compound; system; theory; remark; mean length of the Si-O bonds to the surface [Å]; mean Bader charge of a molecule's largest adsorbed fragment [e]; change in the cell's dipole moment from the uninhibited surface (positive if its positive end points outward) [e Å]
methylated amorphous SiO2 (a model of SiOCH), with 2.8 Si-CH3 and 1.4 OH per nm²; full inhibitor layer of (dimethylamino)trimethylsilane (bound by SiMe3(NMe2) + H* → SiC3H9* + C2H7N), 1.45 nm² cell, 0.7 molecules per nm²; r²SCAN+rVV10; "another form might fill its gaps; one patch of a glass that a learned potential made; the slab may have a lower form"; 1.65; 0.87; 0.13